With r²SCAN with HSE06's shift, we obtain for glassy HfYOx (Hf:Y = 52:48) (remark: a learned potential made the glass) a calculated Eg (Tauc) of 5.54 eV and a RI at 633 nm of 2.048.
With r²SCAN with HSE06's shift, we obtain for glassy HfAlZrOx (Hf:Al:Zr = 61:27:12) (remark: a learned potential made the glass) a calculated Eg (Tauc) of 5.50 eV and a RI at 633 nm of 2.025.
With r²SCAN with HSE06's shift, we obtain for glassy titanium hafnium oxide (Ti0.81Hf0.19O2) (remark: a learned potential made the glass) a calculated Eg (Tauc) of 4.02 eV and a RI at 633 nm of 2.381.
Calculations on glassy Si-Al-O-N (cation ratio Si:Al = 70:30, N/(N+O) = 0.67) with r²SCAN with HSE06's shift (remark: a learned potential made the glass) yield a calculated Eg (Tauc) of 4.89 eV and a RI at 633 nm of 1.893.
Calculations on glassy Ge–As–Te–Se (24 at.% Ge, 41 at.% As, 27 at.% Te and 8 at.% Se) with r²SCAN with HSE06's shift (remark: a learned potential made the glass; this method failed a lab check: Tauc gap, between like materials) yield a calculated Eg (Tauc) of 0.705 eV.
With r²SCAN with HSE06's shift, we obtain for glassy HfScZrOx (Hf:Sc:Zr = 54:25:21) (remark: a learned potential made the glass) a calculated Eg (Tauc) of 5.38 eV and a RI at 633 nm of 2.124.
Calculations on glassy Si-Sr-Zr-O-N (cation ratio Si:Sr:Zr = 51:30:19, N/(N+O) = 0.19) with r²SCAN with HSE06's shift (remark: a learned potential made the glass) yield a calculated Eg (Tauc) of 4.37 eV and a RI at 633 nm of 1.803.
Calculations on glassy SiZrBOx (Si:Zr:B = 59:24:17) with r²SCAN with HSE06's shift (remark: a learned potential made the glass) yield a calculated Eg (Tauc) of 5.89 eV and a RI at 633 nm of 1.626.
Calculations on glassy InWZnOx (In:W:Zn = 71:16:13) with r²SCAN with HSE06's shift (remark: a learned potential made the glass) yield a calculated Eg (Tauc) of 3.04 eV and a RI at 633 nm of 2.120.
Calculations on glassy BiTiHfOx (Bi:Ti:Hf = 62:24:14) with r²SCAN with HSE06's shift (remark: a learned potential made the glass) yield a calculated Eg (Tauc) of 3.57 eV and a RI at 633 nm of 2.339.
With r²SCAN with HSE06's shift, we obtain for amorphous Hf44Ta33Y23 oxide (remark: a learned potential made the glass) a calculated Eg (Tauc) of 5.01 eV and a RI at 633 nm of 2.103.
With r²SCAN with HSE06's shift, we obtain for amorphous Si57Ca22Al21 oxynitride with 21% N (remark: a learned potential made the glass) a calculated Eg (Tauc) of 5.73 eV and a RI at 633 nm of 1.684.